First-principles data

Calculations on a neutral Nb-on-Rh antisite in NbRhCo2 (space group P4/mmm) (32-atom cell, from the pure elements) with HSE (remark: doubtful: it includes the strain energy of another functional's geometry) yield a formation energy of 1.8 eV.
With GGA-PBEsol, we obtain for a neutral Si-on-Rh antisite (next to 6 Rh, 2 Si and 4 Ti) in Ti2Rh5Si (space group Pbam) (32-atom cell, from the pure elements) a formation energy of 0.7 eV.
With r²SCAN+SOC, we obtain for a neutral H interstitial in Zr3TiN4 (space group I4/mmm) (32-atom cell, from the pure elements) (remark: doubtful: it includes the strain energy of another functional's geometry) a formation energy of 1.6 eV.
With LDA, we obtain for a neutral Sb vacancy in Ti5Ge2Sb (space group I4/mcm) (32-atom cell, from the pure elements) (remark: doubtful: it includes the strain energy of another functional's geometry) a formation energy of 5.5 eV.